First-principles data

| formula | symmetry | method | bulk elastic modulus [GPa] |
|---|---|---|---|
| Hf4C3O | Pm-3m | r²SCAN | 250 |
| trigonal In$_{4}$Se$_{3}$S$_{3}$ | P3m1, #156 | r²SCAN+rVV10 | 37 |
| rhombohedral SrMn$_{4}$P$_{6}$O$_{24}$ | R-3, #148 | r²SCAN+U | 88 |
| orthorhombic PbGeO$_{4}$ | Pbcn, #60 | r²SCAN | 179 |